First-principles data

Formula	Space group	System	Functional	Maximum local spin moment [Bohr magnetons]
SnFeLaN	P4/nmm	alternating spin-up and spin-down (001) planes	HSE06	2.952
MnAg2SeO6	R3	parallel spins	WC+U	2.916
C14H10Cl4FeO2S7	P-1	-	HISS	4.095
Rb3CrO8	I-42m	on the lattice of K3CrO8	vdW-DF2	1.085